DFT results

Q: What does DFT (r2SCAN) give for ZnMg3O4 (R-3m) (600 K)?
A: The cubic forces at classical thermal displacements percent of harmonic is 20, the four phonon percent of heat carrying phonons scattering is 18 and the tunnelling percent of conductivity is 13.

Task: estimate the DFT (r2SCAN) result for AgSnO(PO4) (C2/c) (at 300 K).
Answer: cubic forces at classical thermal displacements percent of harmonic 14, four phonon percent of heat carrying phonons scattering 19 and tunnelling percent of conductivity 14

Q: What does DFT (r2SCAN) give for NiSi (nickel monosilicide) (Pmmn) (300 K)?
A: The cubic forces at classical thermal displacements percent of harmonic is 17, the four phonon percent of heat carrying phonons scattering is 7 and the tunnelling percent of conductivity is 1.

Task: estimate the r2SCAN+rVV10 result for CrSbSe3 (chromium antimony triselenide) (Pnma) (600 K).
Answer: cubic forces at classical thermal displacements percent of harmonic 25, four phonon percent of heat carrying phonons scattering 20 and tunnelling percent of conductivity 12

Q: What does r2SCAN+U give for VGa2O4 (Imma) (600 K)?
A: The cubic forces at classical thermal displacements percent of harmonic is 23, the four phonon percent of heat carrying phonons scattering is 7 and the tunnelling percent of conductivity is 5.

Q: What does DFT (r2SCAN) give for CuSrP2O7 (P21/c) (300 K)?
A: The cubic forces at classical thermal displacements percent of harmonic is 14, the four phonon percent of heat carrying phonons scattering is 8 and the tunnelling percent of conductivity is 18.

Q: What does r2SCAN+U give for Ni2CrTi3(PO4)6 (R3) (at 600 K)?
A: The cubic forces at classical thermal displacements percent of harmonic is 19, the four phonon percent of heat carrying phonons scattering is 19 and the tunnelling percent of conductivity is 45.

Task: estimate the r2SCAN+rVV10 result for Sr3As2 (strontium arsenide) (Pnma) (600 K).
Answer: cubic forces at classical thermal displacements percent of harmonic 24, four phonon percent of heat carrying phonons scattering 13 and tunnelling percent of conductivity 30

Q: What does r2SCAN+U give for UCaLiF8 (I-4) (300 K)?
A: The cubic forces at classical thermal displacements percent of harmonic is 20, the four phonon percent of heat carrying phonons scattering is 14 and the tunnelling percent of conductivity is 23.

Task: estimate the r2SCAN+U result for BaCo2(PO4)2 (R-3) (at 300 K).
Answer: cubic forces at classical thermal displacements percent of harmonic 14, four phonon percent of heat carrying phonons scattering 9 and tunnelling percent of conductivity 7

Q: What does DFT (r2SCAN) give for TaIrZnO6 (P42nm) (300 K)?
A: The cubic forces at classical thermal displacements percent of harmonic is 15, the four phonon percent of heat carrying phonons scattering is 7 and the tunnelling percent of conductivity is 8.

Task: estimate the DFT (r2SCAN) result for ZnS (zinc sulfide) (P3m1) (600 K).
Answer: cubic forces at classical thermal displacements percent of harmonic 29, four phonon percent of heat carrying phonons scattering 31 and tunnelling percent of conductivity 4